Simulation summary

DFT (r2SCAN) gives a (10-2)-oriented Bi3SbS6 surface [P21/m] a surface energy of 0.2 J/m².
DFT (r2SCAN) gives Y2InSe [P63/mmc] a density of 5.74 g/cm³, an energy above competing phases of 65 meV/atom, a cohesive energy of 4.56 eV/atom and a states at Fermi level of 0.60 per eV per atom.
r2SCANh predicts that Bi6TeO12 [R-3] has a formation energy of -1.2 eV per atom.
hybrid DFT (HSE06) predicts that the lanthanum aluminum oxide La3AlO6 [Cmc21] has a calculated least direct gap of 5.87 eV.
DFT (r2SCAN) gives the lithium zirconium selenide LiZr4Se8 [R-3m] a magnetic moment of 0.0 μB per atom.
r2SCAN+rVV10 predicts that CsAuSiS3 [C2/m] has a magnetic moment of 0.0 μB per atom.
the study of a defect (r2SCAN+rVV10, against HSE06's band edges) predicts that Ag replacing Ge in orthorhombic germanium monosulfide [Pnma] has a defect's formation energy in mid-gap, under the growth that favours it of 0.23 eV.
DFT (r2SCAN) predicts that Mg8Be(AsO3)(As2O7)3(AsO4)·8H2O [P1] (spin-restricted) has a density of 3.33 g/cm³ and a cohesive energy of 4.32 eV/atom.